formula, space group, system, theory, result, lab value
TiTaNbC₃(0 1 0) surface, Imm2, 8.8 Å film, DFT (PBE), DOS within ~0.2 eV of E_F 0.245 states/eV per atom, -
PtNiSi2, Pmn21, "(100) surface, 5.2 Å film", DFT-LDA, DOS within ~0.2 eV of E_F 0.446 states/eV per atom, -
ordered Sc₀.₅Al₀.₅N(10-10) surface, R-3m, 5.3 Å film, PET-OMat-S (machine-learned potential), surface energy 2.3 J/m², -
Ge₂BiSb₃Te₈, Pm, "two-dimensional (2D) nanosheet, 1 layer", r2SCAN meta-GGA, calculated E_g 0.6 eV, -
rhombohedral Sb, R-3m, "neutral Sb vacancy, 32-atom cell, from the pure elements", DFT (PBEsol), ΔE_f 1.4 eV, "Sb (rhombohedral, R-3m): vacancy formation energy 1.4 eV"
TiPtSi, F-43m, -, revPBE, calculated E_g 0.9 eV, -
PtCoOSe(11-20) surface, R3m, 7.7 Å film, DFT (PBEsol), electron work function 4.9 eV, -
NaBa₃N, P6₃/mmc, "C(N), 1 in 6", r2SCAN meta-GGA, DOS within ~0.4 eV of E_F 0.695 states/eV per atom, -